Calculated properties

formula & space group & case & method & result \\
\hline
monoclinic ordered W0.75Mo0.25 & #10 & - & DFT-LDA & density of states within about 0.2 eV of the Fermi level 0.496 states/eV per atom \\
tetragonal As2Li2Mg3Te & #123 & - & PET-OMAD-S (machine-learned potential) & bulk modulus 48 GPa \\
ScGaN2 & P3m1 & +1% biaxial strain in the (11-20) plane & DFT (PBE) & volume 13.4 Å³ per atom \\
hexagonal HfNbP2 & #187 & -0.75% uniaxial strain along [1-100] & DFT (PBE) & density of states within about 0.2 eV of the Fermi level 0.427 states/eV per atom \\
trigonal Mo2ReS8W & #156 & -1% biaxial strain in the (0001) plane & DFT (PBE) & computed band gap 0.00 eV \\
Rb3K3Au2O2 & P-4m2 & +2.4% uniaxial strain along [110], other dimensions held & DFT (PBE) & mean distance to the nearest neighbour 2.956 Å; shortest distance from K to its first shell of neighbours 2.647 Å; longest distance from K to its first shell of neighbours 2.773 Å \\
Ga2BAl3N6 & P31m & - & HSE06@PBE & computed band gap 4.77 eV \\
La4Mn3RuSi4 & Pmm2 & - & MS2 & computed band gap 0.00 eV \\